Computed values

- SrBa2S3 in P-3m1: MS0 harmonic mean of the directional hole effective masses 0.644 m_0
- PbIn2F4 in I4/mmm: MS0 harmonic mean of the directional hole effective masses 2.062 m_0
- PbGe3O8 in Cmmm: LDA harmonic mean of the directional hole effective masses 1.399 m_0, Voigt–Reuss–Hill shear modulus 102.5 GPa, Young's modulus E in the Hill approximation 267.2 GPa, Hill-averaged Poisson ratio 0.303, polycrystalline P-wave velocity 6.969 km s⁻¹
- TiSiO4 (titanium orthosilicate) in P6_3mc: GGA-PBEsol (remark: doubtful) harmonic mean of the directional hole effective masses 1.775 m_0
- SrGe2Br5Cl in Cm: SCAN+rVV10 harmonic mean of the directional hole effective masses 1.662 m_0
- GaIn4As5 in I-4: r²SCAN (remark: doubtful: the gap is so narrow that the bands may be inverted) harmonic mean of the directional hole effective masses 0.042 m_0
- HgNaSbO4 in I-4: GAM (remark: doubtful) harmonic mean of the directional hole effective masses 5.087 m_0
- ScSbS2F2 in Pmn21: LDA (remark: doubtful) harmonic mean of the directional hole effective masses 0.965 m_0
- PbSn3Ba2O6 in P1: GGA-PBEsol (remark: doubtful) harmonic mean of the directional hole effective masses 0.787 m_0
- K2Fr2OBrCl in I4mm: rSCAN (remark: doubtful) harmonic mean of the directional hole effective masses 1.866 m_0
- HgZnMgCl6 in Cm: LDA+U (remark: doubtful) harmonic mean of the directional hole effective masses 1.029 m_0
- Tl3SbSe3 in R3m: GGA-PBEsol harmonic mean of the directional hole effective masses 0.300 m_0, Voigt–Reuss–Hill shear modulus 8.88 GPa, Young's modulus E in the Hill approximation 23.58 GPa, elastic stiffness c11 36.78 GPa, elastic stiffness c12 13.42 GPa
- SrSiN2 in Cmce: r²SCAN harmonic mean of the directional hole effective masses 0.865 m_0
- CuBTeSe in Cc: GGA-PBEsol harmonic mean of the directional hole effective masses 0.223 m_0, Voigt–Reuss–Hill shear modulus 47.87 GPa, Young's modulus E in the Hill approximation 121.7 GPa, Hill-averaged Poisson ratio 0.271, polycrystalline P-wave velocity 4.959 km s⁻¹
- InAuRb2Br4 in P2/m: LDA harmonic mean of the directional hole effective masses 1.078 m_0
- HgCa2O2Cl2 in C2/m: GGA-PBEsol harmonic mean of the directional hole effective masses 2.136 m_0, Voigt–Reuss–Hill shear modulus 19.54 GPa, Young's modulus E in the Hill approximation 51.64 GPa, Hill-averaged Poisson ratio 0.322, polycrystalline P-wave velocity 4.063 km s⁻¹
- Zn6STe5 in C222: r²SCAN harmonic mean of the directional hole effective masses 0.250 m_0
- Cu3GaY2O6 in C2/m: AM05 (remark: doubtful) harmonic mean of the directional hole effective masses 2.559 m_0
- NbGaPb2O6 in I4/m: LDA (remark: doubtful) harmonic mean of the directional hole effective masses 0.468 m_0
- AlFeLa2O6 in I4/m: GGA-PBEsol (remark: not the ground state) harmonic mean of the directional hole effective masses 1.513 m_0, largest on-site spin moment 3.872 μ_B
- Ba2CdH6 in P-3m1: r²SCAN harmonic mean of the directional hole effective masses 0.620 m_0
- CdCaBaO3 in Cmcm: LDA harmonic mean of the directional hole effective masses 1.841 m_0
- TiPt2O6 in P-31m: r²SCAN harmonic mean of the directional hole effective masses 1.547 m_0
- Hf3Si3N8 in R-3m: r2SCAN+rVV10 harmonic mean of the directional hole effective masses 0.651 m_0